Simulation summary

Q: What does r2SCAN+D3(BJ) give for NbVO4(010) surface [P21/c] (slab thickness = 9.4 Å)?
A: The density of states N(E) averaged over approximately EF ± 0.2 eV is 0.292 states/eV per atom, the spin polarisation in the vicinity of the Fermi level is 100 % and the largest single-site spin moment (m_max) is 1.531 Bohr magnetons.

Task: estimate the PBE result for the (001) surface of Cu [Fm-3m] (10.9 Å film).
Answer: mean nearest-neighbour distance 2.548 Å, separation of the film's two opposite outermost atomic planes 9.030 Å and separation of the closest pair of atoms 2.536 Å

Task: estimate the PBE result for a neutral Si vacancy in TiSiO4 [Cmmm] (under -2% of biaxial strain in the (001) plane (on the ordered crystal's own axes), 24-atom cell, from the pure elements).
Answer: defect formation enthalpy ΔHf 12.32 eV

Q: What does r2SCAN+D3(BJ) give for a neutral W monovacancy (V_W) (next to 3 S and 3 Te) in W2S2SeTe [P3m1] (24-atom host supercell)?
A: The average outward displacement of the defect's nearest neighbors is -0.013 Å and the maximum atomic displacement in the host lattice is 0.340 Å.

Q: What does r2SCAN give for Nb substituting for Hf (Nb_Hf) in ordered Hf0.2Zr0.8O2 [I4/m] (1 out of 4)?
A: The net spin magnetization integrated over the cell is 1 Bohr magnetons and the largest single-site spin moment (m_max) is 0.570 Bohr magnetons.

Task: estimate the LDA result for HgCd2SeTe2(11-20) surface [P3m1] (slab thickness = 4.5 Å).
Answer: IP 5.54 eV

Task: estimate the PBEsol result for N substituting for S (N_S) in Cd3S2Se [P-3m1] (1 out of 8).
Answer: substitution energy 3.58 eV

Q: What does r2SCAN give for the (11-20) surface of AgTaO3 [R-3c] (10.9 Å film)?
A: The IP is 5.75 eV.